First-principles data

| Crystal | Symmetry | Method | Remark | Result |
|---|---|---|---|---|
| MgCaAsI | #166 | mBEEF | - | hole effective mass (harmonic mean over directions) 0.575 m_0 |
| LaAuS2 | R-3m | SCAN | - | hole effective mass (harmonic mean over directions) 0.666 m_0 |
| Zn5HgCdTe7 | #160 | GGA-PBEsol | - | hole effective mass (harmonic mean over directions) 0.173 m_0 |
| SnPbSi2O8 | C2/m | r²SCAN | - | hole effective mass (harmonic mean over directions) 1.462 m_0; G_H 117.1 GPa; VRH Young's modulus 301.8 GPa; ν_H 0.288; longitudinal wave speed c_L in a polycrystal 7.583 km/s |
| CaB2SiS6 | #1 | GGA-PBEsol | doubtful | hole effective mass (harmonic mean over directions) 1.185 m_0 |
| IrCdRbI4Cl2 | #5 | BEEF-vdW | doubtful | hole effective mass (harmonic mean over directions) 1.907 m_0 |
| Sn2NaCsCl6 | #146 | GGA-PBEsol | - | hole effective mass (harmonic mean over directions) 0.516 m_0; stiffness matrix element C11 16.23 GPa; stiffness matrix element C12 12.87 GPa; stiffness matrix element C13 11.37 GPa; stiffness matrix element C33 15.69 GPa |
| Cs2SrZnI2Br4 | I4/mmm | TASK | - | hole effective mass (harmonic mean over directions) 1.374 m_0 |